First-principles data

When Cu6 cluster on freestanding monolayer MoS2 with one in 16 top S atoms missing (lowest form found, unreacted with the surface) is calculated with PBEsol (remark: the same calculation in r2SCAN+rVV10 missed its lab check; each separated part has a vacancy of its own), the binding energy per atom relative to isolated adatoms (positive = bound) is -0.24 eV, the energy required to detach a single atom from the cluster onto the bare surface as an isolated adatom is -0.08 eV, the reaction energy for dissociation into adsorbed fragments of 4 and 2 atoms is 0.03 eV and the reaction energy for dissociation into adsorbed fragments of 3 and 3 atoms is 0.13 eV.
We ran DD-r2SCAN on a defect pair of Al-site Mg and interstitial H in α-Al2O3 (R-3c, No. 167) (in its lowest form at each charge) (remark: not checked against measurements) and found that its relaxation volume in charge state +2 with the Fermi level at the valence band maximum is 9.9 Å^3 and its relaxation volume ΔV_rel of the +2 charge state, Fermi energy at the conduction band edge is 26.0 Å^3.
When the gas-phase dissociative ionization e⁻ + C2F5Cl → CF2Cl + CF3⁺ + 2 e⁻ (parent molecule: chloropentafluoroethane) is calculated with r2SCAN-D4//ωB97X-D3(BJ), the thermodynamic threshold energy at 0 K is 12.71 eV.
When gaseous RhOCl⁻ (anion of: chlorooxorhodium) is calculated with ωB97M-V//ωB97X-D3(BJ), the spin degeneracy of the electronic ground state is 4.
We ran PBE0-D3(BJ)//ωB97X-D3(BJ) on electron-impact cracking of SnH3(NiPr2) gas to SnH2(NiPr2)⁺ + H + 2e⁻ (remark: not checked against measurements) and found that its thermodynamic threshold energy at 0 K is 9.21 eV.
When atomic N adsorbed on bare wurtzite ZnO(10-10) (coverage 0.75 per nm²) is calculated with rev-vdW-DF2//r2SCAN+rVV10 (remark: not checked against measurements; a bond of the surface opens), the ΔE_ads (negative means binding) is -2.36 eV and the adsorption energy referenced to half a gas-phase N2 molecule is 2.79 eV.
We ran r2SCAN+rVV10 on rev-vdW-DF2 geometries on an ordered monolayer of the thiol C11H24S (R-SH → RS* + H*, R = undecyl, H* on a surface anion) on bare monoclinic ZrO2(-111) (2.25 molecules per nm², 1 per cell) (remark: not checked against measurements) and found that its reaction energy per molecule relative to the uncoated surface and gas-phase molecules (negative = favorable) is -2.51 eV.
When Ga-site Bi in beta-Ga2O3 (charge 0, on the Ga site with 6 O at 1.94 to 2.07 Å, atom: O with 2 Ga at 1.81 Å and 1 Bi at 2.22 Å, 2.2 Å from the defect) is calculated with HSE06 ΔSCF on r2SCAN geometries (remark: such values missed their lab check), the ΔEB(O 1s) relative to the same site in the perfect lattice is -0.58 eV and the O 1s binding energy minus its site-averaged value in the defect-free lattice is -0.45 eV.
When Sn on Hf's site next to interstitial F in monoclinic HfO2 (P21/c) (charge -1) is calculated with r2SCAN (remark: such values missed their lab check, which had only other elements), the initial-state Hf 4f core-level binding energy shift relative to the pristine crystal for an atom 1.9 Å from the defect center is -0.23 eV, the initial-state Hf 4f core-level binding energy shift relative to the pristine crystal for an atom 3.9 Å from the defect center is -0.05 eV and the initial-state Hf 4f core-level binding energy shift relative to the pristine crystal for an atom 4.3 Å from the defect center is -0.29 eV.
When Si-doped antipolar orthorhombic Pbca HfO2 with 6.25% of the cation sites occupied by Si (clamped to the polar phase's (111) plane at -1% biaxial strain, in its own lowest orientation, one quasi-random Hf30Si2O64 cell) is calculated with r2SCAN+rVV10, the crystal volume per cation-sublattice site is 32.27 Å^3 and the in-plane film stress, averaged over the two in-plane directions (tensile > 0) is -2.2 GPa.
We ran transition-state theory on CCSD(T)//PBE0-D3(BJ) on the gas-phase reaction SiMe2Cl2 + NH3 → SiMeCl2(NH2) + CH4 (remark: not checked against measurements; the barrier from the reactants' complex may be much higher) and found that its log10(k′/s⁻¹), with k′ the pseudo-first-order rate constant at 100 Pa co-reactant and 200 °C is -20.4, its log10(k′/s⁻¹), with k′ the pseudo-first-order rate constant at 100 Pa co-reactant and 300 °C is -16.4 and its log10(k′/s⁻¹), with k′ the pseudo-first-order rate constant at 100 Pa co-reactant and 400 °C is -13.6.
We ran r2SCAN on the 96 O atoms in low-density a-InGaZnO4 model with ρ = 5.24 g·cm⁻³ (defect-free, quenched sample 7) (remark: not checked against measurements; a learned potential made the glass) and found that its mean O 1s core-level binding-energy shift in the initial-state approximation for the 7 sites coordinated by 2 Ga and 1 Zn, referenced to the mean of all O sites is 0.21 eV, its mean initial-state O 1s BE shift of the 3 atoms with 3 Ga nearest neighbors (vs. the overall O mean) is 0.71 eV, its mean O 1s core-level binding-energy shift in the initial-state approximation for the 5 sites coordinated by 1 Ga and 2 Zn, referenced to the mean of all O sites is -0.23 eV, its mean O 1s core-level binding-energy shift in the initial-state approximation for the 9 sites coordinated by 2 In and 1 Ga, referenced to the mean of all O sites is -0.06 eV, its avg. O 1s ΔBE vs. overall mean (initial state, 9 sites bonded to 2 In + 1 Ga + 1 Zn) is 0.20 eV and its mean O 1s core-level binding-energy shift in the initial-state approximation for the 8 sites coordinated by 2 In and 1 Zn, referenced to the mean of all O sites is -0.52 eV.
When the band of the Ga-O stretch of OH bonded to Ga (mixed with the antisymmetric Ga-N stretch of NH bonded to three Ga; skeletal bend at NH bonded to three Ga; 6 modes per cell) on GaN(10-10), with one OH on each top Ga and one H on each top N (1.0 nm² cell) is calculated with r2SCAN+rVV10, the harmonic wavenumber of the lowest mode in the band is 618 cm-1 and the harmonic wavenumber of the highest mode in the band is 648 cm-1.
We ran HSE06 on tetragonal (P42/nmc) HfO2 with W on 12.5% of the cation sites and compensating vacancies on 6.25% of the cation sites (stress-free, one quasi-random Hf26W4O64 cell) (remark: not checked against measurements; the tetragonal cell is distorted, and is tetragonal only on average) and found that its calculated bandgap energy (counting any defect levels) is 4.12 eV.
We ran r2SCAN+rVV10 on the band of the bend of CH bonded to two C and Hf (mixed with the C-C stretch of CH bonded to two C and Hf; the highest in wavenumber of 6 such; 2 modes per cell) at the reacting site after the step O-Hf(C5H5)(NMe2)2* → O-HfH(C5H5)(NMe2)* + MeN=CH2 (earlier: HfCp(NMe2)3 binds at O-H and loses NMe2 as HNMe2) on α-cristobalite SiO2(101) with 4.9 single silanols per nm² (1.6 nm² cell) (remark: not checked against measurements; the product may have lower forms) and found that its IIR per cell (E ⊥ surface) is 1.8 km/mol.
We ran ωB97M-V/SMD//B3LYP-D4 on the wet-etch step in which aqueous HF and H3O⁺ together break the Ge-O bond of the SiGe oxide model Ge(OH)3-OSiH3 (3 further explicit waters, etchant at 1 mol/L, its parts already together, associative path) (remark: this method missed its lab check) and found that its gas-phase electronic term ΔE‡_gas of the Gibbs energy of activation at 25 °C is -101.5 kJ mol⁻¹, its implicit solvation contribution to the free energy barrier at 25 °C is 62.3 kJ mol⁻¹, its zero-point energy contribution to the Gibbs free energy of activation at 25 °C is 15.5 kJ mol⁻¹, its finite-temperature enthalpy correction to the Gibbs free energy barrier (without ZPVE) at 25 °C is -4.0 kJ mol⁻¹ and its contribution of the entropy of activation to ΔG‡ at 25 °C (−TΔS‡) is 66.2 kJ mol⁻¹.